Computed values

Within r2SCAN, Pb substituting for In (Pb<sub>In</sub>) in AlIn<sub>3</sub>O<sub>8</sub>Zn<sub>2</sub> (R-3m) (1 out of 6) is found to have a ΔE<sub>sub</sub> of 3.24 eV.
Within PBEsol, AgAu<sub>3</sub>Sb<sub>4</sub>Sn<sub>4</sub> (P-43m) is found to have a formation energy of -0.03 eV per atom.
Co substituting for Ir in ZrIrRhIn (I-4m2) (1 in 8) was studied in HSE06, where its density of states within about 0.4 eV of the Fermi energy equals 0.208 states/eV per atom.
Ac4Cu3AgO4SeS3 (Cm) was studied in mBJ, where its calculated bandgap equals 2.05 eV.
A (111) slab of Cl<sub>6</sub>Rb<sub>2</sub>Ta (Fm-3m) (17.2 Å thick) was studied in LDA, where its calculated bandgap equals 0.00 eV.
Zn substituting for Co (Zn<sub>Co</sub>) in CCoPtY<sub>2</sub> (P4/mmm) (1 out of 6) was studied in optB86b-vdW (remark: doubtful: it includes the strain energy of another functional's geometry), where its ΔE<sub>sub</sub> equals 1.08 eV.
Within PBEsol, Fr<sub>4</sub>HfTe<sub>4</sub> (I-42m) is found to have a harmonic average of the effective mass of holes over crystal directions of 1.248 mₑ, a Hill-averaged shear modulus G<sub>H</sub> of 4.32 GPa, an isotropic Young's modulus in the Voigt–Reuss–Hill (VRH) scheme of 11.64 GPa, a C11 of 20.63 GPa and a C12 of 8.20 GPa.
A neutral vacancy on the Zn sublattice (V<sub>Zn</sub>) in MgPd<sub>2</sub>Zn (I4/mmm) (32-site supercell, all Δμ = 0 relative to the elemental phases) was studied in r2SCAN, where its energy of formation equals 1.87 eV.
Within r2SCAN, a (100) slab of CoFeSn<sub>4</sub> (I422) (12.6 Å thick) (remark: doubtful) is found to have a work function of 4.35 eV.
Within rMS-RPBEl, Ag<sub>3</sub>AuGeSb<sub>3</sub> (P4/mmm) is found to have a calculated bandgap of 0.00 eV.
Within rev-vdW-DF2, Cu<sub>3</sub>Pt<sub>5</sub> (P1) is found to have a density of states within about 0.4 eV of the Fermi energy of 0.878 states/eV per atom.
Within r2SCAN, Mn2Fe2Co (R-3m) is found to have a lowest ω<sub>opt</sub>(Γ) (< 0 if imaginary) of 99.41 1/cm.